| Formula | System | Method | Remark | new Si-F bond length in the product, shorter of two [angstrom] | Product Si-F bond length, longer of two newly formed bonds [angstrom] |
|---|---|---|---|---|---|
| F-terminated Si0.5Ge0.5(100)-(2×1) with one F per dimer atom | etch step (*GeF)(*Si)2SiF + F2(g) → (*GeF)(*Si)SiF2 + *SiF (F2 breaking the Si-Si back bond), initial d(Si–F) = 1.59 Å, d(Si–Si) = 2.35 and 2.35 Å, d(Si–Ge) = 2.47 Å at the reacting Si, 2.35 Å bond cleaved, 1.22 nm² supercell | r2SCAN+rVV10 | one random arrangement of the alloy | 1.58 | 1.63 |